First-principles data

PBEsol predicts that the (0001) surface of corundum-type In2O3 (R-3c) (4.8 Å film) has a CBM depth below vacuum of 4.40 eV. Experiment gives In2O3 (Ia-3) an electron affinity of 4.5 eV.
PBE predicts that the (110) B1 MgO surface (6.0 Å film) has a CBM depth below vacuum of 2.77 eV. As measured, MgO (rocksalt, Fm-3m) has an electron affinity of 0.85 eV (300 K).
PBEsol gives a two-dimensional (2D) nanosheet of GeSb<sub>2</sub>Te<sub>4</sub> (remark: doubtful) a CBM depth below vacuum of 4.20 eV.
PBE+D3 gives the (10-10) hexagonal ordered Sn<sub>0.5</sub>Ge<sub>0.5</sub> surface (P6<sub>3</sub>mc) (11.2 Å film, hydrogen-capped) a CBM depth below vacuum of 3.88 eV.